Computed values

| Crystal | Symmetry | Case | Functional | Result |
|---|---|---|---|---|
| ZrSnS3Se | P3m1, trigonal | (0001) in-plane biaxial strain of -2.4% | PBE+D3(BJ) | lattice parameter a 3.590 Å; unit-cell edge length c 11.93 Å; theoretical density 4.803 g/cc; average nearest-neighbor distance ⟨dNN⟩ 2.570 Å; shortest Sn–neighbor distance in the first coordination shell 2.561 Å; distance from Sn to its farthest first-shell neighbor 2.562 Å |
| Mn9CdZn2O16 | C2 | - | PBE+U | lattice parameter a 8.318 Å; b 8.237 Å; unit-cell edge length c 9.614 Å; lattice angle β of the conventional cell 90.10 ° |